pristine Ir(111), surface Ir atom (bonded to 9 Ir, and to Ti of the adsorbate; 0.1 Å above the adsorbate-free surface's top heavy atom; one of 2 alike) beside the adsorbed product of the step Ti(NMe2)3* → Ti(NMe2)2* + NMe2* (earlier: Ti(NMe2)4 dissociates at its bond to NMe2), adsorbed at a surface density of 0.98 × 10¹⁴ per cm² by r2SCAN+rVV10 (remark: the product may have lower forms) => d_min(Ir–Ir) 2.65 Å, maximum Ir–Ir bond length 2.82 Å, distance from surface Ir to the bonded Ti atom of the adsorbate 2.54 Å